DFT-r2SCAN gives a stack of monoclinic HfO2(001) between TaC(001) electrodes (interface 1) (remark: one small model of the interface) an interfacial C–Hf bond density between electrode and oxide of 4.5 per nm², a mean length of C-Hf bonds joining the electrode to the oxide of 2.35 Å, an interfacial Ta–O bond density between electrode and oxide of 9.1 per nm² and a mean length of Ta-O bonds joining the electrode to the oxide of 2.23 Å.